DFT results

Formula  System  Theory  Remark  Transition level below conduction band (+1/-1) [eV]  Transition level above valence band (+1/-1) [eV]
nitrogen substituting for oxygen in amorphous InGaZnO4 with a low density of 5.53 g/cm³  on the oxygen site formerly bound to gallium at 1.86 Å, zinc at 1.94 Å and indium at 2.32 and 2.40 Å  HISS  a learned potential made the glass; not checked against measurements, and a related check on crystals missed; one site in one model  1.50  2.00